Computed values

At the PBEsol on HSE06 geometries level, a Ru<sub>Zr</sub> center in monoclinic ZrO<sub>2</sub> (charge +2, spin 1, about C1 symmetry, nucleus: O with 1 Ru at 1.84 Å and 2 Zr at 2.29 to 2.30 Å, 1.84 Å from the atom with the most spin) (remark: the ground state is unsure) shows an isotropic hyperfine interaction with the oxygen-17 nucleus of -5.77 MHz, an anisotropic ¹⁷O hyperfine coupling constant b (A∥ = a + 2b) of -11.0 MHz, a nuclear quadrupole coupling constant of ¹⁷O of -4.80 MHz and a spin-up minus spin-down electron count in the atom's Voronoi cell of 0.186 electrons. At the r²SCAN on rescaled RPBE geometries level, interstitial Cl in Fe (Im-3m) (ferromagnetic, another low site, Cl next to 5 Fe, 1.47 Å from the nearest ideal Fe site) (remark: not checked against measurements; the small cell strains the interstitial, raising its energy; this functional tends to overestimate metals' moments) shows an energy relative to RPBE's most stable site (Cl next to 6 Fe), without zero-point energy of 0.47 eV. According to HSE06 on r²SCAN geometries, an O atom (bonded to 4 Zn; 3.22 Å from the defect) at interstitial H (charge +1; as a hydroxyl; nearest metals Zn at 2.3 Å, Zn at 2.4 Å, Ga at 2.5 Å, Zn at 2.6 Å and Ga at 2.7 Å) in amorphous InGaZnO_x (In/Ga/Zn molar ratio 1/3/6) (remark: such values missed their lab check; a learned potential made the glass) has a nuclear quadrupole coupling constant C_Q of ¹⁷O of -3.06 MHz. According to LAK on r²SCAN geometries, an O atom (bonded to 1 Ga and 2 Zn; 3.54 Å from the defect) at an O vacancy (charge 0; the missing O was bonded to 2 Ga and 2 Zn; nearest metals Zn at 2.1 Å, Ga at 2.2 Å, Ga at 2.2 Å, Zn at 2.3 Å and Ga at 3.5 Å) in amorphous Ga-Zn-O with Ga:Zn = 2:1 (remark: such values missed their lab check; a learned potential made the glass) has a nuclear quadrupole coupling constant C_Q of ¹⁷O of 4.94 MHz. According to ωB97M-V/C-PCM//B3LYP-D4, the aqueous cleavage of the Ta-O bond of TaO(OH)2-OTaO(OH)2 (a cluster model of Ta2O5) by HO2⁻ (keeping its O-O bond) (3 further explicit waters, etchant at 1 mol/L, a path on which the metal first binds the new group) (remark: this method missed its lab check; no saddle was found, so a constrained structure stands in for it; includes the metal's uptake of water; the metal may hold too few waters; forms with a further bridge, which can be much lower, were left out) has a free-energy difference at 25 °C (fifth transition state, with Ta–O cleavage, minus separated reactants) of -156.0 kJ mol⁻¹. According to rev-vdW-DF2, adsorbed CH<sub>3</sub>CH<sub>2</sub>O on Ir(111) (cyclopentadienyl precoverage 1.9 nm⁻²) (1.61 nm² cell) (remark: this method missed its lab check on clean surfaces; the layer has a lower arrangement that the search missed; the clean surface's cell may differ in width) has a ΔE<sub>ads</sub> relative to the clean surface (positive = weaker adsorption) of 0.06 eV. At the HISS level, a V_N–2F complex near the Al<sub>2</sub>O<sub>3</sub>/GaN(0001) interface (0.9 Å into the GaN from interface 2, the N face, (000-1), of GaN against Al2O3) (remark: one site in one model; shallow levels aren't counted; includes a wider rearrangement of the stack; its depth differs with its charge) shows a charge state stable throughout the band gap of GaN of 1 e. At the PBEsol + spin-orbit coupling + Landauer transport level, B at the Σ3 (112)[1-10] symmetric tilt grain boundary (coherent twin) in bcc W (interstitial, 8.13 solute atoms per nm²) (remark: the same calculation in r2SCAN missed its lab check on pure metals' clean boundaries; may not be converged) shows an impurity-induced excess boundary resistance (resistance × area) of 0.3 fΩ m², a resistance-area product of 1.49 fΩ m², an average electron reflection coefficient of 53.8 % and an area-normalised Landauer conductance, G/A of 0.3612 ×10¹⁵ S/m². According to optB86b-vdW on r²SCAN geometries, vacancy-mediated Au diffusion in Al1 Ir1 (Pm-3m) (on Al's site, paired with a vacancy of Al) (remark: not checked against measurements; activation energies built on it missed their lab check) has a migration barrier in all three dimensions of 2.27 eV and a maximum saddle-point energy of the dopant-moving jumps, with the lowest dopant–vacancy pair as zero of 2.27 eV. According to RPBE//rev-vdW-DF2, the reaction CH3CH(CH3)OH* → CH3CH(CH3)O* + H* on Rh(111) precovered with 3.0 CH2CHCH2 per nm² (1.01 nm² cell) (remark: it binds differently on the clean surface) has a coverage-induced shift of the transition-state energy from its clean-surface value, both relative to the gas phase of 0.55 eV. At the PBE0-D3(BJ)/SMD//B3LYP-D4 with no outer waters level, the aqueous conversion of [Cr(C2H8NO)(OH)(H2O)4]³⁺ (octahedral, quartet, ligand bound by 1 alcohol OH, protonated at amine N and coordinated alcohol O) to [Cr(C2H7NO)(H2O)4]³⁺ (octahedral, quartet, ligand bound by 1 alcohol OH and 1 amine N, protonated at coordinated alcohol O) (balanced by liquid water; ligand, in any protonation state: ethanolamine) (remark: not checked against measurements) shows a standard Gibbs free energy change at 25 °C of 1.7 kJ mol⁻¹. According to r2SCAN, interstitial N paired with Mn substituting for Ru in Ru (P6<sub>3</sub>/mmc) (96-site supercell, 1.90 Å apart, sharing 2 host neighbours, N beside 5 Ru) has a d<sub>min</sub>(N-Ru) of 1.99 Å. At the HSE06-D3(BJ)//r²SCAN+rVV10 with a ωB97M-V cluster correction level, the reaction O-SiMe2Cl* + H2O → O-SiMe2(OH)* + HCl (co-reactant's ligand exchange; following O-H* + SiMe2Cl2 → O-SiMe2Cl* + HCl; the grafted Si is bonded to one O of the surface) on amorphous SiO<sub>2</sub> with 4.1 × 10¹⁴ OH groups/cm² (1.45 nm² cell) (remark: not checked against measurements; one patch of a glass that a learned potential made) shows an energy of adsorption of the unreacted species (exothermic taken as negative) of -0.48 eV, a final-state energy with the by-product desorbed, referenced to the isolated reactants of -0.10 eV, an energy of the adsorbed products relative to the separated reactants, prior to desorption of -0.40 eV and a desorption energy of the gas-phase product of 0.30 eV. At the PBEsol ΔSCF on r²SCAN+rVV10 geometries level, an F atom (bonded to Ti of the surface) of reacted TaF5 (split into F4Ta (on Si and Ti) and F (on Ti)) on bare C54-TiSi2(001) (coverage 0.64 per nm²) (remark: not checked against measurements; the thin slab distorts; the surface is metastable, as it has a lower form; other products may be lower) shows a ΔE<sub>B</sub>(F 1s) + Φ(adsorbate-free surface), relative to the average over 5 F bonded to Ta in gaseous TaF<sub>5</sub> of -5.51 eV. At the ωB97X-D3(BJ) level, the TS for the homogeneous vapor-phase exchange of ligands that converts MoO<sub>2</sub>I<sub>2</sub> and BCl<sub>3</sub> into MoO<sub>2</sub>ClI and BCl<sub>2</sub>I (singlet path, step 2 of 2) shows a Mo–I distance (bond broken in the reaction) of 2.97 Å, a Mayer bond order of the reaction's scissile Mo–I bond of 0.51, a B–Cl distance (bond broken in the reaction) of 2.45 Å, a Mayer bond order of the reaction's scissile B–Cl bond of 0.31, a molybdenum–chlorine distance for the bond that the reaction forms of 2.36 Å and a Mayer bond order of the new Mo–Cl bond made by the reaction of 0.79. At the PBEsol level, O diffusion along the coincidence interface of Ir(111) with bcc Ta(110) (matched at 6:5 surface cells, rotated by 19.5°, Ta strained by 0.8% and -1.3%) (remark: the same calculation in r2SCAN missed its lab check; an idealized interface; metastable, as the host can rebuild around the defect; the defect probably lies lower away from the interface) shows an activation energy Q for diffusion parallel to [-101], incl. any defect formation of 0.07 eV, an activation energy Q for diffusion parallel to [1-21], incl. any defect formation of 3.75 eV, an activation energy in the easiest direction minus the bulk value of -2.58 eV and an activation energy in the easiest direction minus the bulk value, plus the segregation energy of -5.75 eV. According to rev-vdW-DF2, AlI<sub>3</sub> adsorbed on the Br-precovered (7.7 nm⁻²), Al/Sc-terminated Al<sub>3</sub>Sc(111) surface (1.16 nm² cell) (remark: this method missed its lab check on clean surfaces; it binds differently on the clean surface) has a ΔE<sub>ads</sub> relative to the clean surface (positive = weaker adsorption) of 1.84 eV. According to r2SCAN, an O atom (bonded to 2 In and 1 Ga; 1.75 Å from the defect) at interstitial H (charge +1; as a hydroxyl; nearest metals In at 2.6 Å, Ga at 2.7 Å, In at 2.7 Å, In at 2.9 Å and In at 3.0 Å) in amorphous InGaZnO_x (In/Ga/Zn molar ratio 3/1/1) (remark: not checked against measurements; a learned potential made the glass; without the cell's charged background, about 0.2 eV higher per unit of positive charge; with the core hole its sign may differ) has an initial-state O 1s core-level binding energy shift relative to the O average in the defect-free film of 0.25 eV and an initial-state contribution to the O 1s binding energy shift, referenced to the same atom with no defect present of 0.42 eV. At the HSE06 level, interstitial H at the Σ9 (221)[1-10] symmetric tilt grain boundary in diamond-cubic Si (charge 0, one solute atom per 1.33 nm²) (remark: not checked against measurements) shows a segregation energy at the most stable site, relative to an interstitial site in bulk Si (negative = favorable segregation) of -0.25 eV. According to r²SCAN-D4//ωB97X-D3(BJ), the gas-phase oxidative addition NbHCp2 + HI → NbH2Cp2I (remark: the same calculation in ωB97M-V missed its lab check on transition metals' reaction enthalpies) has an enthalpy change from reactants to products at 298 K of -183.7 kJ mol⁻¹. According to rev-vdW-DF2, the reaction Co(cyclo[C(CHCH3)CHCHCHCH])(EtCp)* → Co(EtCp)* + cyclo[C(CHCH3)CHCHCHCH]* on Co/Si-terminated CoSi2(110) (remark: this method missed its lab check) has an activation energy (E<sub>a</sub>) relative to the adsorbed reactant state of 0.61 eV. According to HSE06 on r²SCAN+rVV10 geometries, a free-standing (001) film of 2 cation layers cut from tetragonal (P42/nmc) HfO2 (indexed on a 3.6 × 3.6 × 5.2 Å cell, with 2 H2O taken up on each face per 25 Å² cell) (remark: not checked against measurements; it may have no barrier to the lower form; the bare film was held to its symmetry; sensitive to the arrangement of H; only metastable) has an IP − IP_bare (each from the bulk valence band edge and averaged over both faces) of -2.03 eV. According to RPBE//r²SCAN+rVV10, the ligand transfer F* + Al(C2H5)3 → C2H5* + AlF(C2H5)2, which hands C2H5 to a top Al atom (originally bonded to 5 F) on 5-coordinate surface site on α-AlF<sub>3</sub>(01-12) (1.92 nm² cell) (remark: r2SCAN+rVV10 missed its lab check on barriers; a higher saddle may lie on the way; a lower path may exist; a more strongly bound state lies off this path; the product has a lower form) has an overall barrier including desorption (largest rise from any state to a later one) of 1.65 eV. According to r2SCAN, interstitial H in amorphous In-Al-Zn oxide (In:Al:Zn = 3:1:2) (154-atom sample no. 2) (remark: a learned potential made the glass; not checked against measurements) has an average relative energy across all O sites, with the most stable configuration found as zero, charge +1 of 0.96 eV and a site-to-site energy standard deviation over all O sites, charge +1 of 0.41 eV. At the HISS level, a Si dangling bond (backed by three Si, a centre of the Pb family) with added F near the interface of Si(110) with a SiO<sub>2</sub> interlayer beneath HfO<sub>2</sub> (0.6 Å into the Si from interface 4, the lower (110) face of Si against SiO2) (remark: one site in one model; shallow levels aren't counted; a lower structure may be missing) shows a single stable charge state over the full range of E<sub>F</sub> in the Si gap of 0.00 e. At the harmonic transition-state theory on optB88-vdW//rev-vdW-DF2 level, the reaction AlCpCl* → Al(Cp)* + Cl* on Al-terminated NiAl(100) (remark: the same calculation in rev-vdW-DF2 missed its lab check on barriers; an adsorbate's ring lies on the surface, and has nearly left its metal) shows a log10 of the rate constant of the forward reaction in s⁻¹ at 200 °C of 8.2, a log10 of the rate constant of the forward reaction in s⁻¹ at 300 °C of 9.0, a log10 of the rate constant of the forward reaction in s⁻¹ at 400 °C of 9.6 and a log10(k<sub>rev</sub>/s⁻¹) at 300 °C, per site at unit coverages of 7.8. At the DD-PBE0 on r²SCAN geometries level, one excess Ag atom in amorphous carbon hydrogenated to 36 at.% H (charge +1, Fermi level at mid-gap, mean over cells' lowest sites) (remark: not checked against measurements; the glass is a bond-switching model) shows a solution energy referenced to the isolated Ag atom of -0.05 eV. At the r²SCAN+rVV10 level, Na_1 on clean InAs(110) shows a minimum adatom–As distance in the ground-state adsorption geometry of 2.96 Å, a h<sub>ad</sub> at the global-minimum site (zero at the clean surface's outermost atom) of 1.02 Å, a QTAIM (Bader) charge at the minimum-energy site of 0.83 e and an abs(μ<sub>spin</sub>) on the adatom (Hirshfeld, lowest site) of 0.14 μ_B. According to r2SCAN, an O atom (bonded to 3 In and 1 Ga; 3.93 Å from the defect) at interstitial H (charge +1; as a hydroxyl; nearest metals In at 2.4 Å, In at 2.6 Å, Ga at 2.8 Å, In at 2.8 Å and In at 3.0 Å) in amorphous In-Ga-O with In:Ga = 3:1 (remark: not checked against measurements; a learned potential made the glass; includes a lasting rearrangement of the glass; without the cell's charged background, about 0.2 eV higher per unit of positive charge; with the core hole its sign may differ) has an initial-state O 1s core-level binding energy shift relative to the O average in the defect-free film of 0.48 eV and an initial-state contribution to the O 1s binding energy shift, referenced to the same atom with no defect present of 0.12 eV. According to r2SCAN, an O atom (bonded to 1 Ga and 2 Zn; 2.83 Å from the defect) at an O vacancy holding one H (charge +1; as H on metal; the missing O was bonded to 2 Ga and 1 Zn; nearest metals Ga at 1.8 Å, Ga at 1.9 Å, Zn at 2.6 Å, Zn at 2.9 Å and Ga at 3.3 Å) in amorphous Ga-Zn-O with Ga:Zn = 1:1 (remark: not checked against measurements; a learned potential made the glass; without the cell's charged background, about 0.2 eV higher per unit of positive charge; with the core hole its sign may differ) has an initial-state O 1s core-level binding energy shift relative to the O average in the defect-free film of -0.38 eV and an initial-state contribution to the O 1s binding energy shift, referenced to the same atom with no defect present of -0.05 eV. At the r2SCAN level, H diffusion along the symmetrical [1-10] tilt boundary (Σ = 3, (112) boundary plane) in body-centred cubic Nb (remark: this method missed its lab check) shows an interstitial H E<sub>m</sub> ∥ [1-10] of 0.16 eV and an interstitial H E<sub>m</sub> ∥ [11-1] of 0.18 eV. According to r2SCAN, polar o-HfO<sub>2</sub> co-doped with cation-site La (3.12%) and anion-site H (1.56%) (stress-free, one quasi-random Hf31LaO63H cell, uniform polarization reversal with oxygen crossing the cation planes, through Pbcm) (remark: not checked against measurements) has a polarization switching barrier of 177.0 meV per formula unit, an energy offset of the reversed-polarization state from the starting state, without dopant migration of -0.1 meV per formula unit and a P<sub>s</sub> along c (ΔP/2) of 68.6 μC/cm².